DFT results

Compound; Method; Remark; Result
tetragonal rubidium tetrafluoroaluminate (001)/4H silicon carbide (11-20) junction; r2SCAN+rVV10; -; "interface separation energy 0.201 J/m²; shortest film–substrate distance 3.17 angstrom; interface dipole Δ -0.632 eV"
Hf3Lu on amorphous HfO2; r2SCAN with HSE06 band edges; "a learned potential made the glass; doubtful"; p-type barrier height 4.47 eV